amorphous InGaZnO4 of low density (4.75 g/cm³), Ga atom (bonded to 4 O; 3.18 Å from the defect) at an O vacancy holding one H (charge +1; as H on metal; the missing O was bonded to 1 In, 1 Ga and 1 Zn; nearest metals Zn at 1.8 Å, Ga at 2.2 Å, In at 2.2 Å, Ga at 3.2 Å and Zn at 3.7 Å)
functional: r²SCAN
remark: such values missed their lab check; a learned potential made the glass
gallium-71 quadrupolar coupling C_Q: 24.4 MHz
ηQ: 0.22